{"compound": "tetragonal MoSi2", "space_group": "I4/mmm, no. 139", "system": "substrate-free layer, 1.17 nm thick, parallel to the (001) plane, 9 atomic layers, both faces Si-terminated and cut 1.29 Å above the next Mo layer, with 9.7 Cl atoms/nm² adsorbed in an ordered layer on the top face", "method": "r2SCAN", "density of states at the Fermi level (per atom of the conductor) [states/(eV atom)]": 0.261}
{"compound": "TiSi2", "space_group": "Fddd", "system": "free-standing 1.24 nm thick (010) film, with a the shortest axis and c the longest, 18 atomic layers, both faces Si-terminated and cut 0.72 Å above the next Ti layer", "method": "RPBE on rescaled r²SCAN geometries", "density of states at the Fermi level [states/(eV atom)]": 0.484}
{"compound": "Cu80C20 with an amorphous structure", "system": "melt-quenched", "method": "r²SCAN on PBEsol geometries", "remark": "some light atoms bonded to each other; not fully relaxed; a learned potential made the glass", "density of states at the Fermi level [states/(eV atom)]": 0.25}
{"compound": "orthorhombic PtSi", "space_group": "Pnma, no. 62", "system": "randomly distributed O interstitials, 12.0 per 100 lattice sites", "method": "PBEsol", "remark": "the perfect host distorts too; the lattice partly rebuilt itself on relaxing; a cell changed shape, which a film might not allow; not fully relaxed", "density of states at the Fermi level [states/(eV atom)]": 0.25}